- aqueous cleavage of the P-O bond of [PH(O)2-OCH2CH3]⁻ by OH⁻, 3 further explicit waters, etchant at 1 mol/L, associative path: r²SCAN-D4/SMD//B3LYP-D4 (remark: this method missed its lab check; the change with temperature is unreliable; continuum solvation is poor at so high a charge) log10 of the Eyring rate per bond in s⁻¹ (80 °C, 1 mol/L of etchant) -5.5
- Al_5 on α-Al<sub>2</sub>O<sub>3</sub>(0001) with 15.3 μ-OH per nm² (hydroxylated surface), lowest form found, unreacted with the surface: rev-vdW-DF2 (remark: the same calculation in r2SCAN+rVV10 missed its lab check; rests on an intact structure that is metastable against reacting with the surface) binding energy per atom against isolated adatoms (positive if bound) 1.05 eV, energy per atom relative to the bulk metal 1.07 eV, binding energy per atom against free atoms (positive if bound) 2.28 eV, energy to split into adsorbed clusters of 3 and 2 atoms 2.55 eV
- CHCO adsorbate on Rh(111): rev-vdW-DF2 shortest bond from adsorbate C to surface Rh 2.04 Å, C-H bond length within the adsorbate 1.10 Å, C-C bond length within the adsorbate 1.45 Å, C-O bond length within the adsorbate 1.20 Å
- RuCp2 adsorbed on bare Mo(110), coverage 0.89 per nm², intact: r²SCAN+rVV10 (remark: partly dissociated, with a bond stretched by over 18%) shortest bond from adsorbate Ru to surface Mo 2.43 Å, shortest bond from adsorbate C to surface Mo 2.30 Å, shortest bond from adsorbate H to surface Mo 2.12 Å, largest change in Ru-C bond length on adsorption 1.470 Å, largest change in C-C bond length on adsorption 0.076 Å, largest change in C-H bond length on adsorption 0.046 Å
- B4 zinc monoxide, (V<sub>O</sub> + N<sub>O</sub>) complex, charge -1, Cs symmetry, local vibrational mode: the highest of 3: HSE06 at r²SCAN's lattice (remark: its lab check passed, but had no case like this) harmonic wavenumber 653 cm-1
- gas-phase reaction SiH2F2 → SiHF2 + H: a collision-limit estimate on PBE0-D3(BJ) with Lindemann falloff (remark: not checked against measurements) log10 of an upper bound on the rate constant in s⁻¹ (300 °C, in 100 Pa of N2) -20.2
- columbium carbide (NbC) (Fm-3m), Al diffusing by the vacancy mechanism, on Nb's site, paired with a vacancy of Nb: HSE06 on r²SCAN geometries (remark: not checked against measurements; a hybrid on so coarse a k-mesh is unreliable in a metal; activation energies built on it missed their lab check) migration barrier (in all three dimensions) 4.55 eV
- V2B3 (Cmcm), averaged over orientations, single crystal with fully diffuse surfaces: PBEsol + a Boltzmann size-effect model (remark: not checked against measurements; its bulk resistivity comes from a calculation that missed its lab check) square-wire resistivity at 295 K (5 nm wide) 33.0 μΩ cm, square-wire resistivity at 295 K (10 nm wide) 22.2 μΩ cm, square-wire resistivity at 295 K (20 nm wide) 16.7 μΩ cm, square-wire resistivity at 295 K (50 nm wide) 13.6 μΩ cm
- diamond-cubic Ge (Fd-3m), B on Ge's site next to a vacancy of Ge, at the measured lattice, charge 0, spin 1/2, about Cs symmetry, nucleus: B with 3 Ge at 2.08 Å, part of the defect, 4.39 Å from the atom with the most spin: r²SCAN on HSE06 geometries (remark: sensitive to the k-mesh; in a test radical the isotropic part was over 25% off the all-electron value) isotropic ¹¹B hyperfine coupling a 2.80 MHz, axial ¹¹B hyperfine coupling b (A∥ = a + 2b) 0.39 MHz
- aqueous cleavage of the Si-O bond of Si(OH)2-O in the ring Si(OH)2O(Si(OH)2O) (a cluster model of strained SiO2) by acid hydrolysis with H3O⁺, 3 further explicit waters, etchant at 1 mol/L, associative path: PBE0-D3(BJ)/SMD//B3LYP-D4 (remark: this method missed its lab check; the vibrations don't confirm a saddle; probably too high, as the hydronium must stay beside the bond) Gibbs energy of the second transition state relative to the separated reactants (Si-O breaks and 2 H transfers, 25 °C) 45.3 kJ/mol
- clean NiAl(110), surface Al atom (bonded to 6 Ni and 2 Al, and to Cl of the adsorbate; 0.2 Å above the adsorbate-free surface's top heavy atom; one of 4 alike) beside intact adsorbed MoCl5, coverage 1.08 per nm²: r²SCAN+rVV10 (remark: may be in another magnetic state) shortest bond length Al-Ni 2.50 Å, longest bond length Al-Ni 2.66 Å, shortest bond length Al-Al 2.86 Å, longest bond length Al-Al 2.91 Å, bond length Al-Cl (to the adsorbate) 2.30 Å
- dipalladium silicide (Pd<sub>2</sub>Si) (P-62m), bound N–vacancy pair, with the vacancy on the Pd site,, the lowest of the inequivalent Pd sites, N next to 2 Si: PBEsol on rescaled r²SCAN geometries (remark: not checked against measurements) binding energy of interstitial N to the vacancy (positive if they attract, without zero-point energy) 0.48 eV, binding energy of interstitial N to the vacancy (positive if they attract, with zero-point energy from r2SCAN) 0.46 eV
- a-Ta<sub>2</sub>O<sub>5</sub> (4.7 OH/nm²), tricarbonyl(trimethylenemethane)ruthenium adsorbed on a full inhibitor layer of butanethiol (bound by BuSH + OH* → C4H9S* + H2O; 3.1 per nm²), 1.27 nm² cell, gas at 10 Pa: transition-state theory on optB88-vdW//r²SCAN+rVV10 (remark: not checked against measurements; one patch of a glass that a learned potential made; the slab has a lower form; with estimated vibrations) log10 of the equilibrium fractional coverage by the intact molecule, ignoring reactions (250 °C) -6.3
- tantalum(IV) carbide (TaC) (Fm-3m), Mn diffusing by the vacancy mechanism, on C's site, paired with a vacancy of C: r²SCAN Bader charge of Mn (at the transition state) -0.84 e, magnetic moment of Mn (at the transition state) 0.0 μB, relaxation volume (at the transition state) 12.0 Å³, shortest Mn-C distance (at the transition state) 1.93 Å, shortest Mn-Ta distance (at the transition state) 2.30 Å
- bare Mo(110) versus amorphous Si<sub>3</sub>N<sub>4</sub> with 4.3 NH<sub>2</sub> and 4.3 NH per nm², initial uptake of bis(cyclopentadienyl)dihydridomolybdenum after the inhibitor aniline (100 Pa; a full layer wherever it stays), precursor at 10 Pa: transition-state theory on rev-vdW-DF2//r²SCAN+rVV10 (no better than guessing on published processes) (remark: this method missed its lab check on sticking probabilities; first steps on ideal surfaces, not a film's selectivity; one patch of a glass that a learned potential made; the slab has a lower form; this approach missed its lab check on selectivity; uptake on Mo(110) is rough) log10 of the uptake rate on Mo(110) over that on Si3N4 (150 °C) -1.5, log10 of the uptake rate on Mo(110) over that on Si3N4 (250 °C) -1.2, log10 of the uptake rate on Mo(110) over that on Si3N4 (350 °C) -0.9
- the reaction RuO(tmm)* → Ru(tmm)* + O* on Ru(0001), tmm: trimethylenemethane: rev-vdW-DF2 (remark: the saddle has no imaginary mode on a rigid slab) Ru-O distance in the transition state (breaking bond) 2.68 Å, net Bader charge on the adsorbate in the transition state -1.15 e, zero-point correction to the forward barrier 0.02 eV
- transition state 3 of the SiF<sub>3</sub>-OSi(OH)<sub>3</sub> + H<sub>2</sub>PO<sub>4</sub>⁻ reaction in water (Si–O scission pathway, cluster model of SiO<sub>2</sub>), 3 further explicit waters, etchant at 1 mol/L, associative path; at this point: H transfer: ωB97M-V/SMD//B3LYP-D4 Si-O Wiberg bond order (bond to the leaving group) 0.57, intrinsic atomic orbital charge on the central Si 1.93 e, intrinsic atomic orbital charge on the leaving O -1.04 e
- [WO(C<sub>6</sub>H<sub>4</sub>O<sub>2</sub>)(OH)<sub>2</sub>(H<sub>2</sub>O)] = [WO<sub>2</sub>(C<sub>6</sub>H<sub>4</sub>O<sub>2</sub>)(OH)(H<sub>2</sub>O)]⁻ + H⁺ in aqueous solution, ligand, in any protonation state: catecholate: r²SCAN-D4/SMD//B3LYP-D4 with no outer waters and a literature proton hydration energy (remark: the same calculation in ωB97M-V/SMD missed its lab check; the method's mean absolute error on like measurements is 4.0 log units) pKa at 25 °C 0.9
- the reaction Ti(CH3)Cl3* → Ti(CH2)Cl3* + H* on Al-terminated γ-TiAl(110): harmonic transition-state theory on RPBE//rev-vdW-DF2 log10 of the forward rate constant in s⁻¹ (200 °C) -0.9, log10 of the forward rate constant in s⁻¹ (300 °C) 1.5, log10 of the forward rate constant in s⁻¹ (400 °C) 3.3, log10 of the backward rate constant in s⁻¹ (300 °C, per site at unit coverages) 3.0, log10 of the reaction probability per collision from the gas (300 °C) -7.8
- bare (110) face of tungsten, reaction [C3H7O]* + HfCl4 → Cl* + [C3H7O]HfCl3 at a full inhibitor layer of isopropanol (bound by iPrOH → C3H7O* + ½ H2; 4.0 per nm²), 1.48 nm² cell: r²SCAN+rVV10 (remark: an unconfirmed saddle) Bader charge of the reacting W atom at the transition state -0.04 e, Bader charge of the reacting O atom at the transition state -1.17 e, Bader charge of the reacting Hf atom at the transition state 2.37 e, Bader charge of the reacting Cl atom at the transition state -0.69 e
- α-quartz silicon(IV) oxide (P3<sub>2</sub>21), Au<sub>i</sub> defect, in its lowest form at each charge: DD-r²SCAN (remark: not checked against measurements) relaxation volume (charge +1, Fermi level at the valence band top) 23.1 Å³, relaxation volume (charge +1, Fermi level at the conduction band bottom) 43.8 Å³, slope of the formation energy with tensile biaxial strain in the (001) plane (charge +1, Fermi level at the valence band top) -106 meV/%, slope of the formation energy with tensile strain under uniaxial stress along [100] (charge +1, Fermi level at the valence band top, minimum over orientations) -57 meV/%, slope of the formation energy with tensile strain under uniaxial stress along [100] (charge +1, Fermi level at the valence band top, maximum over orientations) -21 meV/%
- IrAl (Pm-3m), off-center H on the Ir site: LAK + defect scattering theory (remark: not checked against measurements; spin-orbit coupling would change it) residual resistivity in the dilute limit 9.14 μΩ cm per at.%
- amorphous Ga-Zn-O with Ga:Zn = 2:1, O atom (of a hydroxyl; neighbours Ga at 1.89 Å (which has 4 O), Ga at 1.89 Å (4 O); H at 1.048 Å; 1.05 Å from the defect) at interstitial H (charge +1; as a hydroxyl; nearest metals Ga at 2.2 Å, Ga at 2.3 Å, Ga at 2.6 Å, Ga at 2.8 Å and Ga at 3.4 Å): LAK on r²SCAN geometries (remark: such values missed their lab check; a learned potential made the glass) quadrupole coupling C_Q of ¹⁷O 6.13 MHz, field-gradient asymmetry η 0.14
- wurtzite GaN with Lu on 33.3% of the cation sites, (0001) film at -1% biaxial strain, one quasi-random Ga32Lu16N48 cell: r²SCAN+rVV10 density 7.753 g/cm³, effective polar phonon frequency (perpendicular to c) 521 cm-1, effective polar phonon frequency (along c) 459 cm-1
- amorphous form of InGaZnO<sub>4</sub>, In atom (neighbours O at 2.10, 2.13, 2.17, 2.20 and 2.28 Å; nearest metal Zn at 3.08 Å; 5.01 Å from the defect) at an O vacancy (charge +1; the missing O was bonded to 2 In and 1 Ga; nearest metals In at 1.7 Å, Ga at 1.9 Å, In at 2.3 Å, Ga at 3.7 Å and Ga at 3.7 Å): HSE06 on r²SCAN geometries (remark: not checked against measurements; a learned potential made the glass; this method's Ga and In couplings were 30 to 70% too small in two measured radicals; the isotropic part lacks core polarization; this form is never the stable one in HSE06) isotropic ¹¹⁵In hyperfine coupling 52.8 MHz, principal ¹¹⁵In hyperfine value (smallest in size) 50.8 MHz, principal ¹¹⁵In hyperfine value (middle in size) 50.9 MHz, principal ¹¹⁵In hyperfine value (largest in size) 56.5 MHz
- dissociation of AuCl(PH<sub>3</sub>) into Au(PH<sub>3</sub>) and Cl in the gas phase: B2GP-PLYP-D3(BJ)//ωB97X-D3(BJ) (remark: not checked against measurements) bond dissociation energy at 0 K 4.45 eV
- fragmentation of surface-bound Al(CH<sub>3</sub>CH(CH<sub>2</sub>)CH<sub>3</sub>)Cl into AlCl and CH<sub>3</sub>CH(CH<sub>2</sub>)CH<sub>3</sub> adsorbates on the aluminum-terminated (110) facet of Al<sub>3</sub>Ti: optB88-vdW//rev-vdW-DF2 (remark: this method puts whole depositions too far uphill) reaction energy (each species adsorbed separately) 0.48 eV
- gaseous POI⁺, doublet, cation of: iodooxophosphorus: ωB97X-D3(BJ) zero-point energy 0.113 eV
- loss of one Cl atom from adsorbed SiClF<sub>2</sub> to the surface, forming SiF<sub>2</sub>* and Cl*, on Si-terminated Mo<sub>5</sub>Si<sub>3</sub>(110): RPBE//rev-vdW-DF2 (remark: not checked against measurements) reaction energy (each species adsorbed separately) -0.60 eV
- rearranged form of fluorinated β-Ga2O3(010), with terminal F and bridging F, after replacing 0.7 O per nm² by 2 F each, reaction O(surface) + F2(g) → 2 F(surface) + 1/2 O2(g), 1.37 nm² cell: RPBE//r²SCAN+rVV10 (remark: not checked against measurements) mean reaction energy (from zero up to this coverage) -3.19 eV
- a-InGaZnO (In:Ga:Zn = 3:1:2), O atom (bonded to 2 In, 1 Ga and 1 Zn; 2.71 Å from the defect) at an O vacancy (charge +2; the missing O was bonded to 2 In and 1 Ga; nearest metals In at 2.2 Å, In at 2.5 Å, Ga at 3.0 Å, Ga at 3.1 Å and In at 3.3 Å): r²SCAN (remark: such values missed their lab check; a learned potential made the glass; includes a lasting rearrangement of the glass) quadrupole coupling C_Q of ¹⁷O 3.06 MHz, field-gradient asymmetry η 0.76
- CF<sub>3</sub>CHFCHF + F⁻ channel of DEA to gaseous CF<sub>3</sub>CHFCHF<sub>2</sub>, parent molecule: 1,1,1,2,3,3-hexafluoropropane: r²SCAN-D4//ωB97X-D3(BJ) (remark: not checked against measurements) thermochemical threshold energy at 0 K 1.52 eV